DFT results

r2SCAN gives a (301)-oriented surface of PbSi17O36 (space group I-4, tetragonal) (remark: perhaps lowered by a distortion) a surface energy σ of 1.8 J m⁻².
r2SCAN+rVV10 gives a (100)-oriented surface of RbCd2AlTe4 (space group I-42m, tetragonal) a surface energy σ of 0.2 J m⁻².
r2SCAN gives a (110)-oriented surface of Os2VAl (space group Fm-3m, cubic) a surface energy σ of 3.1 J m⁻².
r2SCAN predicts that a (110)-oriented surface of TiMnFeCo (space group F-43m, cubic) has a surface energy σ of 2.2 J m⁻².